compound  system  functional  remark  NQCC C_Q for ¹⁷O [MHz]  quadrupole asymmetry parameter η
a-InGaZnO (In:Ga:Zn = 1:4:1)  O atom (bonded to 1 In, 1 Ga and 1 Zn; 3.45 Å from the defect) at an O vacancy holding two H (charge +2; as one H on metal and a hydroxyl; the missing O was bonded to 1 In, 1 Ga and 1 Zn; nearest metals Ga at 2.1 Å, Zn at 2.2 Å, In at 2.7 Å, Ga at 2.8 Å and Zn at 3.1 Å)  r²SCAN  such values missed their lab check; a learned potential made the glass  5.44  0.88